DFT results

* Ge4SeS3 (P-1), Si_Se defect, ordered phase of the alloy: HSE06 hybrid DFT (remark: not converged with the cell's size; a charge may not be stable) (−/0) charge transition level above the VBM 0.66 eV, (−/0) charge transition level below the CBM 0.98 eV, (2−/−) charge transition level above the VBM 0.66 eV, (2−/−) charge transition level below the CBM 0.97 eV